DFT results

We ran GGA-PBE on rhombohedral zinc metasilicate (ZnSiO3) (space group R32, #155) (+2% biaxial strain in the (0001) plane, other dimensions held) and found that its electron effective mass is 0.28 electron masses.

We ran GGA-PBE on tetragonal BiInO2Te (space group I4mm, #107) and found that its formation energy is -0.9 eV per atom.

We ran GGA-PBEsol on cubic tungsten(VI) oxide (remark: doubtful) and found that its electron effective mass is 0.23 electron masses. In experiments on WO3 (P21/c), the electron mass is 0.9 m_e (298 K, approximate value).

When hexagonal WZrSb2Cl2 (space group P-6m2, #187) is calculated with SCAN, the calculated band gap is 0.0 eV.

We ran MACE-MPA-0 (machine-learned potential) on WTaIrPt (space group Pmm2) and found that its shear modulus (Hill average) is 114.9 GPa, its Young's modulus (Hill average) is 305.6 GPa, its Poisson's ratio (Hill average) is 0.330, its longitudinal speed of sound in a polycrystal is 4.770 km/s, its transverse speed of sound in a polycrystal is 2.403 km/s and its elastic Debye temperature is 320.4 K.

When alpha-quartz SiO2 (space group P3221) (at 5 GPa) is calculated with Vashishta (force field), the enthalpy relative to the P6222 structure is -40.78 meV/atom.

We ran HSE06@PBE on hexagonal sodium sulphide (Na2S) (space group P6_3/mmc, #194) and found that its calculated band gap is 2.6 eV.

When monoclinic Pt3PdGeSi3 (space group Pm, #6) (+4.5% biaxial strain in the (100) plane) is calculated with PW91, the density of states within about 0.2 eV of the Fermi level is 0.348 states/eV per atom.